Q: What does HSE06 on r²SCAN geometries give for an O atom (of a hydroxyl; neighbours Ga at 1.94 Å (which has 5 O), In at 2.22 Å (6 O), In at 2.53 Å (6 O); H at 0.999 Å; 1.0 Å from the defect) at interstitial H (charge -1; as a hydroxyl; nearest metals In at 2.5 Å, Ga at 2.6 Å, In at 2.8 Å, In at 2.8 Å and Zn at 2.9 Å) in amorphous InGaZnO4 of low density (5.53 g/cm³) (remark: such values missed their lab check; a learned potential made the glass; it may ionize in a larger cell; metals trap two of the electrons, and in HSE06 such forms are almost never as stable as charge +1)?
A: The quadrupole coupling C_Q of ¹⁷O is -4.82 MHz and the field-gradient asymmetry η is 0.52.